First-principles data

gaseous Al(PH3)⁺ (singlet, cation of: (phosphine)aluminium) was studied in ωB97X-D3(BJ), where its Al–P distance equals 2.767 Å.